Simulation summary

formula; space group; case; theory; remark; result
YSi₂TaO₈; I4̄m2, no. 119; -; LDA; -; "harmonic mean of the directional hole effective masses 2.378 m0; isotropic shear modulus μ (Hill approximation) 103.1 GPa; modulus of elasticity (Hill average) 269.4 GPa; C11 440.1 GPa; C12 67.69 GPa"
Hf₃ZrS₄Se₄; P3m1, no. 156; under biaxial strain of +2.4% in the (0001) plane; GGA-PBE; -; harmonic mean of the directional hole effective masses 0.600 m0
corundum-type In₂O₃; -; -; GGA-PBE; doubtful; harmonic mean of the directional hole effective masses 1.613 m0
InGa₂AlO₆; R3, no. 146; under biaxial strain of -1.2% in the (0001) plane; GGA-PBEsol; doubtful; harmonic mean of the directional hole effective masses 2.206 m0
1T-HfS₂; -; -; rev-vdW-DF2; -; harmonic mean of the directional hole effective masses 0.716 m0
Na₂PdC₂; P3̄m1, no. 164; under 2.5 GPa; BLYP; -; harmonic mean of the directional hole effective masses 0.858 m0
Be2InN2Cl; P-6m2; -; GGA-PBEsol; doubtful; harmonic mean of the directional hole effective masses 0.854 m0
cubic CsGeBr₃; Pm3̄m, no. 221; -; GGA-PBEsol; -; harmonic mean of the directional hole effective masses 0.038 m0
In3B2N5; R3m; -; GGA-PBE; -; harmonic mean of the directional hole effective masses 0.205 m0
ordered Na₀.₅Li₀.₅H; P4/mmm, no. 123; under biaxial strain of +2% in the (001) plane; GGA-PBE; -; "harmonic mean of the directional hole effective masses 0.718 m0; energy difference ΔE with respect to the unstrained lattice 1.713 meV per atom; average in-plane stress (tensile positive) 1.144 GPa"
Pb₃ZrTi₂O₉; Cmmm, no. 65; under 5 GPa; GGA-PBEsol; -; harmonic mean of the directional hole effective masses 0.439 m0
CsLiCdF₄; P4/mmm, no. 123; -; r2SCAN+rVV10; -; harmonic mean of the directional hole effective masses 1.436 m0
ordered CdS₀.₅Se₀.₅; P4̄m2, no. 115; -; GGA-PBEsol; -; harmonic mean of the directional hole effective masses 0.205 m0
Ge3Si3N8; P-6; -; GGA-PBEsol; doubtful; harmonic mean of the directional hole effective masses 4.249 m0
MgCd2ZnS4; P3m1; -; r²SCAN; -; harmonic mean of the directional hole effective masses 0.526 m0
ScHf₂TaO₈; I4̄, no. 82; under biaxial strain of +3% in the (001) plane; GGA-PBE; -; harmonic mean of the directional hole effective masses 1.580 m0
Ga₂BP₃; Imm2, no. 44; under biaxial strain of +3% in the (001) plane; RPBE; -; harmonic mean of the directional hole effective masses 0.243 m0
SnSi2C3; P3m1; -; LDA; -; harmonic mean of the directional hole effective masses 0.497 m0
Si₂GeO₆; C222, no. 21; under biaxial strain of +3% in the (001) plane; GGA-PBEsol; doubtful; harmonic mean of the directional hole effective masses 2.668 m0
LiCuIn₂Te₄; I4̄, no. 82; -; GGA-PBE; -; harmonic mean of the directional hole effective masses 0.212 m0
B4SbP3; P-43m; +2% biaxial strain in the (110) plane; PBE+D3(BJ); -; harmonic mean of the directional hole effective masses 0.295 m0
ordered Sc₀.₅Al₀.₅N; P3m1, no. 156; -2.4% [112̄0] uniaxial strain; GLLB-SC; -; harmonic mean of the directional hole effective masses 5.386 m0
HfGe₂SiO₈; Pmmm, no. 47; -; mBJ; -; harmonic mean of the directional hole effective masses 2.165 m0
GaAl₂InO₆; R3, no. 146; under +1.5% shear between [11̄00] and [0001]; r²SCAN; doubtful; harmonic mean of the directional hole effective masses 1.823 m0
SnSi4Ge5; I-4m2; -; GFN1-xTB (tight binding); doubtful: the gap is so narrow that the bands may be inverted; harmonic mean of the directional hole effective masses 0.145 m0
Ba₃ZrTi₂O₉; Pmm2, no. 25; -; LDA; doubtful; harmonic mean of the directional hole effective masses 1.259 m0
GaNbC₂; P6₃mc, no. 186; -; GGA-PBE; -; "harmonic mean of the directional hole effective masses 0.769 m0; isotropic shear modulus μ (Hill approximation) 57.63 GPa; modulus of elasticity (Hill average) 153.5 GPa; C11 262.6 GPa; C12 124.8 GPa"
cubic Li₃Bi; -; under biaxial strain of +1.2% in the (001) plane; GGA-PBE; -; "harmonic mean of the directional hole effective masses 0.216 m0; energy difference ΔE with respect to the unstrained lattice 0.595 meV per atom; average in-plane stress (tensile positive) 0.403 GPa"
BaSrZr2O6; P4/mmm; -; GGA-PBEsol; doubtful; harmonic mean of the directional hole effective masses 1.226 m0
CdMgSSe; P3m1; +1.5% biaxial strain in the (11-20) plane; LDA; -; harmonic mean of the directional hole effective masses 0.349 m0
MgTiO₃; C2/m, no. 12; under biaxial strain of +3% in the (001) plane; GGA-PBE; -; harmonic mean of the directional hole effective masses 2.989 m0
Ba₂ZrTiO₆; P4/mmm, no. 123; under biaxial strain of +1% in the (110) plane; GGA-PBEsol; doubtful; harmonic mean of the directional hole effective masses 1.302 m0